Calculated properties

DFT (PBEsol) gives Ga₃In₂P₃As₂ (R3m) an elastic constant C44 of 33.66 GPa, a Poisson's ratio (Hill average) of 0.267, a Vickers hardness (empirical estimate) of 5.747 GPa, a longitudinal speed of sound in a polycrystal of 4.958 km/s, a transverse speed of sound in a polycrystal of 2.794 km/s and an elastic Debye temperature of 324.4 K.
PET-OMAD-S (machine-learned potential) predicts that SnGa₄Sb₂S (I4̄2m) has an elastic constant C44 of 34.06 GPa, a Poisson's ratio (Hill average) of 0.270, a longitudinal speed of sound in a polycrystal of 3.958 km/s, a transverse speed of sound in a polycrystal of 2.222 km/s and an elastic Debye temperature of 247.0 K.